Simulation summary

| compound | symmetry | case | expt. | theory | remark | result |
|---|---|---|---|---|---|---|
| La3TaO7 | Pnma, #62 | H_i center | - | the study of a defect (r2SCAN, against HSE06's band edges) | - | defect's formation energy in mid-gap, under the growth that favours it 0.50 eV |
| Lu2Ni2In | Cmmm, #65 | - | - | r2SCAN meta-GGA | - | net moment 0.00 μB/atom |
| MgWN2 | P63/mmc | (0001) surface | - | r2SCAN meta-GGA | - | surface energy 2.65 J/m2 |
| RhCu3H | P3m1, #156 | - | - | DFT-LDA | - | density 9.93 g/cm³; energy above competing phases 31 meV/atom; states at Fermi level 0.37 per eV per atom |
| Li2In | Cmcm, #63 | - | - | r2SCAN meta-GGA | - | energy of the cheapest swap of two unlike atoms 0.60 eV |
| Heusler Pd2MnGe | Fm-3m, #225 | - | - | r2SCAN meta-GGA | - | energy of formation -0.43 eV/atom |
| Hf2ZrO | Cc, #9 | (0 1 0) facet | - | r2SCAN meta-GGA | - | work function 3.68 eV |
| Sr2BeWO6 | Fm-3m | - | - | HSE06 hybrid DFT | - | calculated least direct gap 4.12 eV; calculated band gap with spin-orbit coupling 4.00 eV |
| NaSr3Th2Cu5Si5 | R3m, #160 | - | - | r2SCAN+rVV10 | the magnetic order is undecided | largest atomic moment 0.04 μB; magnetisation 0.02 T; size of the spin polarisation at Fermi level 13 % |
| bismuth tellurium iodide (BiTeI) | P3m1, #156 | - | optical gap 0.46 eV (E parallel to c, possibly direct transition) | r2SCAN+D4 | - | calculated band gap 1.51 eV |
| CdSiN2 | Pna2_1, #33 | (2 1 0) facet | - | r2SCAN meta-GGA | - | surface energy 1.82 J/m2 |
| MgBeS2 | I-42d, #122 | - | - | DD-RSH-CAM | - | calculated excess of the least direct gap over the band gap by DD-RSH-CAM 0.00 eV |